Computed values

antiperovskite Pr3AlC | r2SCAN meta-GGA | occupation n_5d per Pr atom: 2.0 | DOS-weighted average of E − EF over occupied Pr 5d states: -1.50 eV | occupation n_3p per Al atom: 2.5 | DOS-weighted average of E − EF over occupied Al 3p states: -0.85 eV | occupation n_2p per C atom: 3.1 | DOS-weighted average of E − EF over occupied C 2p states: -1.72 eV
YGa4 (Imma, #74) | r2SCAN meta-GGA | occupation n_4d per Y atom: 2.3 | DOS-weighted average of E − EF over occupied Y 4d states: -2.74 eV | occupation n_4s per Ga atom: 1.1 | DOS-weighted average of E − EF over occupied Ga 4s states: -6.22 eV | occupation n_4p per Ga atom: 2.0 | DOS-weighted average of E − EF over occupied Ga 4p states: -3.84 eV
CsRb2YBr6 (P2_1/c, #14) | r2SCAN+rVV10 | occupation n_5p per Cs atom: 6.0 | centroid of the occupied Cs 5p PDOS (E_VBM = 0): -6.50 eV | occupation n_4p per Rb atom: 6.0 | centroid of the occupied Rb 4p PDOS (E_VBM = 0): -9.00 eV | occupation n_4d per Y atom: 1.7 | occupation n_4p per Br atom: 5.6
Zr3PdSb7 (Pnma, #62) | r2SCAN meta-GGA | occupation n_5p per Sb atom: 3.4 | DOS-weighted average of E − EF over occupied Sb 5p states: -3.16 eV
Ti6CTe (R-3m, #166) | r2SCAN meta-GGA | occupation n_5p per Te atom: 4.3 | DOS-weighted average of E − EF over occupied Te 5p states: -5.44 eV
Lu3O4Br (Cmcm, #63) | r2SCAN meta-GGA | occupation n_5d per Lu atom: 1.2 | centroid of the occupied Lu 5d PDOS (E_VBM = 0): -2.34 eV | occupation n_4f per Lu atom: 14 | centroid of the occupied Lu 4f PDOS (E_VBM = 0): -1.63 eV | occupation n_2p per O atom: 4.9 | centroid of the occupied O 2p PDOS (E_VBM = 0): -1.81 eV
BaV2(P2O7)2 (P-1) | r2SCAN+U | occupation n_2p per O atom: 5.0 | centroid of the occupied O 2p PDOS (E_VBM = 0): -4.65 eV
La4IrPt3 (Pmm2, #25) | r2SCAN meta-GGA | occupation n_5d per La atom: 2.1 | DOS-weighted average of E − EF over occupied La 5d states: -2.74 eV | occupation n_4f per La atom: 0.2 | DOS-weighted average of E − EF over occupied La 4f states: -2.35 eV | occupation n_5d per Ir atom: 8.1 | DOS-weighted average of E − EF over occupied Ir 5d states: -2.20 eV
Ta3Ga2N (P4_132, #213) | r2SCAN meta-GGA | occupation n_2p per N atom: 4.1 | DOS-weighted average of E − EF over occupied N 2p states: -6.46 eV
Sc2AuAl (P4/mmm, #123) | r2SCAN meta-GGA | occupation n_3d per Sc atom: 1.9 | DOS-weighted average of E − EF over occupied Sc 3d states: -2.13 eV | occupation n_5d per Au atom: 9.6 | DOS-weighted average of E − EF over occupied Au 5d states: -5.25 eV | occupation n_3p per Al atom: 2.6 | DOS-weighted average of E − EF over occupied Al 3p states: -2.51 eV
Ca2Pd2Hg (Immm, #71) | r2SCAN meta-GGA | occupation n_4d per Pd atom: 9.6 | DOS-weighted average of E − EF over occupied Pd 4d states: -2.91 eV | occupation n_5d per Hg atom: 9.9 | DOS-weighted average of E − EF over occupied Hg 5d states: -7.77 eV
Cs4Bi2O5 (Cm, #8) | r2SCAN+rVV10 | occupation n_5p per Cs atom: 5.9 | centroid of the occupied Cs 5p PDOS (E_VBM = 0): -7.35 eV | occupation n_6s per Bi atom: 1.4 | centroid of the occupied Bi 6s PDOS (E_VBM = 0): -8.23 eV | occupation n_6p per Bi atom: 1.8 | centroid of the occupied Bi 6p PDOS (E_VBM = 0): -2.41 eV
CaCoSn2 (Cmcm) | r2SCAN meta-GGA | occupation n_3d per Co atom: 8.1 | DOS-weighted average of E − EF over occupied Co 3d states: -1.41 eV | occupation n_5s per Sn atom: 1.5 | DOS-weighted average of E − EF over occupied Sn 5s states: -7.57 eV | occupation n_5p per Sn atom: 3.1 | DOS-weighted average of E − EF over occupied Sn 5p states: -3.06 eV
Rb2ScUSe4 (P2/m, #10) | r2SCAN+rVV10 | occupation n_4p per Se atom: 4.8 | DOS-weighted average of E − EF over occupied Se 4p states: -3.53 eV
NaGaCl2F2 (Cmcm, #63) | r2SCAN meta-GGA | occupation n_2p per F atom: 5.6 | centroid of the occupied F 2p PDOS (E_VBM = 0): -2.98 eV
Cs4InAsCl12 (P4/mmm) | r2SCAN+rVV10 | occupation n_5p per Cs atom: 6.0 | centroid of the occupied Cs 5p PDOS (E_VBM = 0): -6.02 eV | occupation n_5s per In atom: 0.8 | centroid of the occupied In 5s PDOS (E_VBM = 0): -5.46 eV | occupation n_5p per In atom: 1.4 | occupation n_4s per As atom: 0.8
ZnVP2O7 (P2_1/c, #14) | r2SCAN+U | occupation n_2p per O atom: 4.9 | centroid of the occupied O 2p PDOS (E_VBM = 0): -5.82 eV
α-silver(II) sulfate (C2/c, #15) | r2SCAN meta-GGA | occupation n_4d per Ag atom: 9.4 | centroid of the occupied Ag 4d PDOS (E_VBM = 0): -2.86 eV | occupation n_3p per S atom: 1.2 | centroid of the occupied S 3p PDOS (E_VBM = 0): -6.84 eV | occupation n_2p per O atom: 4.8 | centroid of the occupied O 2p PDOS (E_VBM = 0): -3.73 eV
Ba2HgF6 (Immm) | r2SCAN meta-GGA | occupation n_5p per Ba atom: 5.9 | centroid of the occupied Ba 5p PDOS (E_VBM = 0): -8.67 eV | occupation n_5d per Hg atom: 10 | centroid of the occupied Hg 5d PDOS (E_VBM = 0): -3.23 eV | occupation n_2p per F atom: 5.8 | centroid of the occupied F 2p PDOS (E_VBM = 0): -1.33 eV
Fe3Au2 (I4/mmm, #139) | r2SCAN meta-GGA | occupation n_3d per Fe atom: 6.7 | DOS-weighted average of E − EF over occupied Fe 3d states: -2.92 eV | occupation n_5d per Au atom: 9.7 | DOS-weighted average of E − EF over occupied Au 5d states: -4.90 eV
C15H18N2O2S (P-1) | r2SCAN+rVV10 | occupation n_2p per N atom: 3.8 | centroid of the occupied N 2p PDOS (E_VBM = 0): -4.91 eV | occupation n_3p per S atom: 1.6 | centroid of the occupied S 3p PDOS (E_VBM = 0): -7.24 eV
Zr4TaAl3 (I4/mcm, #140) | r2SCAN meta-GGA | occupation n_4d per Zr atom: 3.1 | DOS-weighted average of E − EF over occupied Zr 4d states: -1.43 eV | occupation n_5d per Ta atom: 4.0 | DOS-weighted average of E − EF over occupied Ta 5d states: -1.70 eV | occupation n_3p per Al atom: 2.4 | DOS-weighted average of E − EF over occupied Al 3p states: -2.04 eV
CsS3 (P-1) | r2SCAN+rVV10 | occupation n_5p per Cs atom: 6.0 | centroid of the occupied Cs 5p PDOS (E_VBM = 0): -8.09 eV | occupation n_3p per S atom: 4.3 | centroid of the occupied S 3p PDOS (E_VBM = 0): -3.29 eV
C8H14ClN3O4S (P21) | r2SCAN+rVV10 | occupation n_2p per N atom: 3.4 | centroid of the occupied N 2p PDOS (E_VBM = 0): -5.99 eV | occupation n_3p per S atom: 4.0 | centroid of the occupied S 3p PDOS (E_VBM = 0): -2.06 eV | occupation n_3p per Cl atom: 5.7 | centroid of the occupied Cl 3p PDOS (E_VBM = 0): -1.38 eV
Cs3Tl2NpSe6 (C2/m, #12) | r2SCAN+rVV10 | occupation n_5p per Cs atom: 5.9 | DOS-weighted average of E − EF over occupied Cs 5p states: -9.04 eV | occupation n_6s per Tl atom: 1.4 | DOS-weighted average of E − EF over occupied Tl 6s states: -5.59 eV | occupation n_6p per Tl atom: 1.4 | occupation n_6d per Np atom: 2.3
BPSe4 (I-4, #82) | r2SCAN meta-GGA | occupation n_2p per B atom: 2.4 | occupation n_3p per P atom: 3.0 | occupation n_4p per Se atom: 4.2 | centroid of the occupied Se 4p PDOS (E_VBM = 0): -2.76 eV
PbCd4Te5 (Imm2, #44) | r2SCAN+rVV10 | occupation n_6s per Pb atom: 2.0 | centroid of the occupied Pb 6s PDOS (E_VBM = 0): -7.52 eV | occupation n_6p per Pb atom: 1.8 | occupation n_4d per Cd atom: 10 | centroid of the occupied Cd 4d PDOS (E_VBM = 0): -8.53 eV | occupation n_5s per Te atom: 1.9
PZT 50/50 (Cm, #8) | r2SCAN meta-GGA | occupation n_3d per Ti atom: 2.0 | centroid of the occupied Ti 3d PDOS (E_VBM = 0): -3.24 eV | occupation n_2p per O atom: 4.9 | centroid of the occupied O 2p PDOS (E_VBM = 0): -2.40 eV
CrV2Se4S2 (P3m1, #156) | r2SCAN+rVV10 | occupation n_3d per Cr atom: 4.8 | DOS-weighted average of E − EF over occupied Cr 3d states: -2.72 eV | occupation n_3d per V atom: 3.8 | DOS-weighted average of E − EF over occupied V 3d states: -2.11 eV | occupation n_4p per Se atom: 4.3 | DOS-weighted average of E − EF over occupied Se 4p states: -2.96 eV
C16H14Cl3N3O (P-1, #2) | r2SCAN+rVV10 | occupation n_2p per C atom: 2.7 | centroid of the occupied C 2p PDOS (E_VBM = 0): -5.30 eV | occupation n_1s per H atom: 0.6 | centroid of the occupied H 1s PDOS (E_VBM = 0): -6.50 eV | occupation n_2p per O atom: 5.0 | centroid of the occupied O 2p PDOS (E_VBM = 0): -4.36 eV
Ga2SbTe4 (P4/nnc, #126) | r2SCAN+rVV10 | occupation n_4s per Ga atom: 1.2 | centroid of the occupied Ga 4s PDOS (E_VBM = 0): -6.90 eV | occupation n_4p per Ga atom: 1.9 | occupation n_5s per Sb atom: 1.9 | centroid of the occupied Sb 5s PDOS (E_VBM = 0): -8.62 eV | occupation n_5p per Sb atom: 2.8
FeH10C8O12 (P-1) | r2SCAN+U+rVV10 | occupation n_2p per O atom: 4.8 | centroid of the occupied O 2p PDOS (E_VBM = 0): -5.54 eV